First-principles data

P substituting for S (site 1 of 2) in Pt2SSe2Te (Cm) (1 in 6) was studied in r2SCAN+D3(BJ), where its density of states within about 0.4 eV of the Fermi level equals 0.206 states/eV per atom.
Within r2SCAN, a thin film exposing the (100) face of Y-Zn-Ga compound YZnGa3 (about 8 Å thick, with Al for the outermost Ga) is found to have a work function of 4.25 eV.
Within PBEsol, manganese substituting for molybdenum in Ta-Mo compound Ta3Mo2 (I4/mmm, #139) (1 in 10) is found to have a density of states within about 0.4 eV of the Fermi level of 0.823 states/eV per atom.
Within rVV10, iodine substituting for selenium (3-fold site) in α-Bi2Se3 (1 in 21) (remark: doubtful) is found to have a substitution energy of -0.17 eV.